DFT results

beta′-ZnAg / WC / electronic density of states near the Fermi level (within about 0.2 eV) 0.251 states/eV per atom / average Fermi velocity 14.00 10⁵ m/s
ordered Mg0.5Zn0.5O [R-3m, no. 166], uniaxial strain ε = +1% along [0001] / DFT-r2SCAN / calculated VBM–CBM gap 2.92 eV; vs expt.: Mg0.5Zn0.5O (alloy): band gap 4.5 eV (film, metastable solid solution)
Ru12GdC6 [R-3m, no. 166] / PBE+U / E_f 0.33 eV/atom
CsW3O9 [P6/mmm], at 2.5 GPa / PET-OMat-S (machine-learned potential) / average volume per atom 14.5 A^3/atom
InGa4N5 [R3m] / SevenNet-0 (machine-learned potential) / average volume per atom 12.6 A^3/atom
H4PF [P63mc, no. 186] / DFT (LDA) / average volume per atom 15.2 A^3/atom
SnSSe [P3m1] / PBE0@PBE / calculated minimum vertical band gap 2.297 eV
rhombohedral FeBiO3 [R3c, no. 161], under 2.5 GPa / DFT-PBEsol (remark: without LO-TO splitting) / ω_max(Γ) 575 cm-1; vs expt.: FeBiO3 (R3c) at ambient pressure: highest zone-centre phonon 598.84 cm⁻¹ (E mode, highest Raman-active mode)